crystal; case; theory; remark; Maxwellian electron-impact ionization rate coefficient at Te = 2 eV [m³/s]; Maxwellian electron-impact ionization rate coefficient at Te = 3 eV [m³/s]; Maxwellian electron-impact ionization rate coefficient at Te = 5 eV [m³/s]; Maxwellian electron-impact ionization rate coefficient at Te = 10 eV [m³/s]
gaseous InMe3(NH3); name: amminetrimethylindium; binary-encounter-Bethe (BEB) theory on Hartree-Fock orbitals with an ωB97M-V threshold; not checked against measurements; 7.4e-16; 4.8e-15; 2.6e-14; 1.2e-13
gaseous GaCl2(NSi2H6); name: dichloro(disilylamido)gallium; binary-encounter-Bethe (BEB) theory on Hartree-Fock orbitals with an ωB97M-V threshold; not checked against measurements; 2.8e-16; 2.8e-15; 2.1e-14; 1.2e-13
gaseous CHFClI; name: chlorofluoroiodomethane; binary-encounter-Bethe (BEB) theory on Hartree-Fock orbitals with an ωB97M-V threshold; not checked against measurements; 3.3e-16; 2.6e-15; 1.6e-14; 7.9e-14
gaseous Ga(CF3)2; name: bis(trifluoromethyl)gallium; binary-encounter-Bethe (BEB) theory on Hartree-Fock orbitals with an ωB97M-V threshold; not checked against measurements; 1.2e-16; 9.1e-16; 6.6e-15; 4.5e-14
gaseous Co(NMe2); name: (dimethylamido)cobalt; binary-encounter-Bethe (BEB) theory on Hartree-Fock orbitals with an ωB97M-V threshold; "not checked against measurements; its ionization threshold is unsure; Hartree-Fock's electronic state may differ from DFT's; a ground state's spin is unsure; spin-contaminated"; 1.1e-15; 5.3e-15; 2.3e-14; 9.2e-14
gaseous GeF2Br; name: bromodifluorogermyl radical; binary-encounter-Bethe (BEB) theory on Hartree-Fock orbitals with an ωB97M-V threshold; not checked against measurements; 1.2e-16; 1.1e-15; 8.4e-15; 4.9e-14
gaseous C2F5CH=CH2; name: 3,3,4,4,4-pentafluoro-1-butene; binary-encounter-Bethe (BEB) theory on Hartree-Fock orbitals with an ωB97M-V threshold; not checked against measurements; 6.4e-17; 6.9e-16; 6.2e-15; 4.6e-14
gaseous RuBr3; name: ruthenium tribromide; binary-encounter-Bethe (BEB) theory on Hartree-Fock orbitals with an ωB97M-V threshold; "not checked against measurements; Hartree-Fock's electronic state may differ from DFT's"; 5.3e-16; 4.2e-15; 2.6e-14; 1.2e-13
gaseous SiF2(NH2)2; name: diaminodifluorosilane; binary-encounter-Bethe (BEB) theory on Hartree-Fock orbitals with an ωB97M-V threshold; not checked against measurements; 1.3e-16; 1.1e-15; 8e-15; 4.8e-14
gaseous Si(NMe2)3(OH); name: tris(dimethylamino)(hydroxy)silane; binary-encounter-Bethe (BEB) theory on Hartree-Fock orbitals with an ωB97M-V threshold; not checked against measurements; 7.2e-16; 5.1e-15; 3.2e-14; 1.7e-13
gaseous C(OH)2; name: dihydroxocarbon; binary-encounter-Bethe (BEB) theory on Hartree-Fock orbitals with an ωB97M-V threshold; not checked against measurements; 1.1e-16; 8.1e-16; 5.3e-15; 2.9e-14
gaseous SbCl2(NHMe); name: dichloro(methylamido)antimony; binary-encounter-Bethe (BEB) theory on Hartree-Fock orbitals with an ωB97M-V threshold; not checked against measurements; 3.8e-16; 3.2e-15; 2.1e-14; 1.1e-13